Simulation summary

At the r²SCAN+SOC level, a (110)-oriented surface of MgRhSb [F-43m, #216] (10.9 Å slab) (remark: doubtful: it includes the strain energy of another functional's geometry) shows a surface energy per unit area of 1.05 J/m2.

At the r²SCAN level, a (010)-oriented surface of BaAs3 [P21/c, #14] (11.7 Å slab) shows a surface energy per unit area of 0.47 J/m2.

According to r²SCAN, the (11-20) surface of SrZn2P2 [P-3m1] (4.0 Å film) has a surface energy per unit area of 0.70 J/m2.

According to MACE-MPA-0 (machine-learned potential), a (100)-oriented surface of Ni3Al2 [Fdd2, #43] (8.4 Å slab) has a surface energy per unit area of 1.94 J/m2.

At the HSE06 level, a (100)-oriented surface of Hf5N4 [I4/m, #87] (3.5 Å slab) (remark: doubtful: it includes the strain energy of another functional's geometry) shows a surface energy per unit area of 2.23 J/m2.

According to r²SCAN+SOC, the (10-11) surface of Pd2CuIn4 [R-3m] (3.6 Å film) (remark: doubtful: it includes the strain energy of another functional's geometry) has a surface energy per unit area of 0.76 J/m2.

At the r²SCAN level, a (101)-oriented surface of AuCuIn4 [P4/mmm, #123] (11.1 Å slab) shows a surface energy per unit area of 0.72 J/m2.

According to PET-OMAD-S (machine-learned potential), a (110)-oriented surface of Ag2GeSbS4 [Pmn21, #31] (10.3 Å slab) has a surface energy per unit area of 0.09 J/m2.

According to r²SCAN+SOC, the (311) surface of fluorite-type PtAl2 [Fm-3m] (14.2 Å film) (remark: doubtful: it includes the strain energy of another functional's geometry) has a surface energy per unit area of 1.88 J/m2.

At the LDA level, a (001)-oriented surface of Fe6AlSi5 [Immm, #71] (11.7 Å slab) (remark: doubtful: it includes the strain energy of another functional's geometry) shows a surface energy per unit area of 2.66 J/m2.

According to PBEsol+D3, the (010) surface of Cd2Zn3Se2Te3 [Cm] (4.3 Å film) (remark: doubtful: it includes the strain energy of another functional's geometry) has a surface energy per unit area of 0.48 J/m2.

According to AM05, a (110)-oriented surface of Rb2Cd2SSe2 [C2/m, #12] (4.1 Å slab) (remark: doubtful: it includes the strain energy of another functional's geometry) has a surface energy per unit area of 0.27 J/m2.

At the GGA-PBEsol level, a (001)-oriented surface of YScN2 [I41/amd, #141] (7.0 Å slab) shows a surface energy per unit area of 1.16 J/m2.

According to r²SCAN+rVV10, a (010)-oriented surface of RbTlAu2I4 [I222, #23] (4.3 Å slab) has a surface energy per unit area of 0.21 J/m2.

At the PET-OMat-S (machine-learned potential) level, a (100)-oriented surface of Ir3Zn [Imm2, #44] (5.4 Å slab) shows a surface energy per unit area of 2.34 J/m2.

At the GGA-PBEsol level, a (10-10)-oriented surface of CaCuBi [P-62m, #189] (18.6 Å slab) shows a surface energy per unit area of 0.73 J/m2.

At the PET-OMat-S (machine-learned potential) level, the (001) surface of Hf2IrPd [Cmcm] (8.6 Å film) shows a surface energy per unit area of 1.62 J/m2.

According to PBEsol+U, a (100)-oriented surface of SmRh2B2C [I4/mmm, #139] (3.8 Å slab) (remark: doubtful: it includes the strain energy of another functional's geometry) has a surface energy per unit area of 1.91 J/m2.

At the GGA-PBEsol level, the (001) surface of TaNb11 [Immm] (14.8 Å film) shows a surface energy per unit area of 2.60 J/m2.

According to MACE-MPA-0 (machine-learned potential), a (101)-oriented surface of RuIrCu [P4/nmm, #129] (10.4 Å slab) has a surface energy per unit area of 2.39 J/m2.

At the PET-OMat-S (machine-learned potential) level, the (110) surface of TiMnRuAl [F-43m] (8.4 Å film) shows a surface energy per unit area of 2.11 J/m2.

At the mBEEF level, a (100)-oriented surface of ZrMnPt2 [I4/mmm, #139] (12.0 Å slab) (remark: doubtful: it includes the strain energy of another functional's geometry) shows a surface energy per unit area of 1.76 J/m2.

According to PBEsol+D3, a (11-20)-oriented surface of AgAlSe2 [P3m1, #156] (7.4 Å slab) (remark: doubtful: it includes the strain energy of another functional's geometry) has a surface energy per unit area of 0.44 J/m2.

At the PET-MAD-S 1.6 (machine-learned potential) level, the (100) surface of Nb3Ru4Cu [I4/mmm] (4.4 Å film) shows a surface energy per unit area of 2.30 J/m2.